First-principles data

We ran PBE on L12 scandium trialuminide (at p = 8 GPa) and found that its density of electronic states g(E) within roughly 0.2 eV on either side of the Fermi level is 0.301 states/eV per atom, its avg. Fermi velocity vF is 7.649 10⁵ m/s, its direction-averaged Drude plasma frequency is 5.899 eV and its direction-averaged ρλ is 12.74 10⁻¹⁶ Ω m². We ran PBE on LuYFe4 (F-43m) and found that its density of electronic states g(E) within roughly 0.2 eV on either side of the Fermi level is 0.976 states/eV per atom, its spin polarization near EF is -2.20 % and its largest single-site spin moment (m_max) is 1.877 μB. When PdNiAs (P-62m) (+3.6% uniaxial strain along [11-20]) is calculated with PBE, the density of electronic states g(E) within roughly 0.2 eV on either side of the Fermi level is 0.673 states/eV per atom, the strain energy per atom is 4.497 meV/atom and the uniaxial stress (tension positive) is 2.849 GPa. We ran PBE on Pb2TiNbO6 (P4/mmm) (-0.75% biaxial strain in the (001) plane) and found that its density of electronic states g(E) within roughly 0.2 eV on either side of the Fermi level is 0.249 states/eV per atom, its strain energy per atom is 1.725 meV/atom and its average in-plane stress (tensile positive) is -2.573 GPa. When B1 silicon carbide is calculated with PBEsol, the density of electronic states g(E) within roughly 0.2 eV on either side of the Fermi level is 0.142 states/eV per atom and the relative energy E_rel vs. the P63mc (form 1) polymorph is 660.7 meV/atom. When NbTaW2Mo4 (R-3m) is calculated with PBE, the density of electronic states g(E) within roughly 0.2 eV on either side of the Fermi level is 0.457 states/eV per atom. When ω-Zr (P6/mmm) is calculated with PBE, the density of electronic states g(E) within roughly 0.2 eV on either side of the Fermi level is 0.979 states/eV per atom and the avg. Fermi velocity vF is 3.197 10⁵ m/s. When B2 TaRu is calculated with MS2, the density of electronic states g(E) within roughly 0.2 eV on either side of the Fermi level is 1.437 states/eV per atom and the avg. Fermi velocity vF is 3.182 10⁵ m/s. When BaPbGe2O6 (P4/mmm) is calculated with PBE (remark: doubtful), the density of electronic states g(E) within roughly 0.2 eV on either side of the Fermi level is 0.032 states/eV per atom. When LiAgGa2 (Fm-3m) (fixed LiPdGa2 cell) is calculated with LDA, the density of electronic states g(E) within roughly 0.2 eV on either side of the Fermi level is 0.261 states/eV per atom and the avg. Fermi velocity vF is 11.38 10⁵ m/s. When MgAg5Cd4 (P4/mmm) (-3% biaxial strain in the (110) plane, other dimensions held) is calculated with PBEsol, the density of electronic states g(E) within roughly 0.2 eV on either side of the Fermi level is 0.237 states/eV per atom, the strain energy per atom is 25.86 meV/atom and the average in-plane stress (tensile positive) is -8.134 GPa. When CuZnSi2O6 (R3) is calculated with PBEsol, the density of electronic states g(E) within roughly 0.2 eV on either side of the Fermi level is 0.341 states/eV per atom, the spin polarization near EF is -99.88 % and the largest single-site spin moment (m_max) is 0.619 μB. We ran rev-vdW-DF2 on ordered Ge0.25Si0.75C (Pmm2) and found that its density of electronic states g(E) within roughly 0.2 eV on either side of the Fermi level is 0.185 states/eV per atom. When ZrNbCN (P4/mmm) ((001)-plane biaxial strain: +2.4%) is calculated with PBE, the density of electronic states g(E) within roughly 0.2 eV on either side of the Fermi level is 0.372 states/eV per atom and the avg. Fermi velocity vF is 7.717 10⁵ m/s. We ran LDA on MnFe2Ni (P4/mmm) (remark: doubtful) and found that its density of electronic states g(E) within roughly 0.2 eV on either side of the Fermi level is 1.338 states/eV per atom, its avg. Fermi velocity vF is 2.825 10⁵ m/s, its spin polarization near EF is -2.32 % and its largest single-site spin moment (m_max) is 1.219 μB. We ran PBE+D3 on LaGaAs (I-4m2) ((100)-plane biaxial strain: -3%) and found that its density of electronic states g(E) within roughly 0.2 eV on either side of the Fermi level is 0.339 states/eV per atom.